{"compound": "low-density a-InGaZnO4 (ρ = 5.53 g/cm³)", "system": "O atom (bonded to 2 In and 2 Zn; 3.70 Å from the defect) at an O vacancy (charge +2; the missing O was bonded to 1 Ga and 2 Zn; nearest metals Zn at 2.3 Å, Ga at 2.3 Å, Ga at 3.0 Å, Zn at 3.2 Å and Ga at 3.8 Å)", "method": "LAK on r2SCAN geometries", "remark": "such values missed their lab check; a learned potential made the glass; includes a lasting rearrangement of the glass", "¹⁷O quadrupolar coupling constant C_Q [MHz]": -2.56}